AlCl3 (space group C2/m), sheet, 2 layers; PBE0@PBE; conduction band minimum below the vacuum level: 1.56 eV
(110)-oriented ordered Mg₀.₅Zn₀.₅O surface (space group #123), 8.5 Å film; DFT-r2SCAN; conduction band minimum below the vacuum level: 2.75 eV
(110)-oriented TiMoNi₄ surface (space group #12), 5.0 Å film; DFT-PBE; density of electronic states g(E) within roughly 0.2 eV on either side of the Fermi level: 1.239 states/eV per atom
InSnPBr (space group #160), neutral tin antisite on the phosphorus site (SnP), 28-atom cell; DFT-r2SCAN; density of electronic states g(E) within roughly 0.4 eV on either side of the Fermi level: 0.345 states/eV per atom